Simulation summary

| Formula | Symmetry | Case | Theory | Remark | Highest optical phonon frequency at Γ [cm⁻¹] |
|---|---|---|---|---|---|
| CsK2InCl6 | R3 | (0001) plane strained biaxially by -2% | DFT (r2SCAN) | without LO-TO splitting | 268 |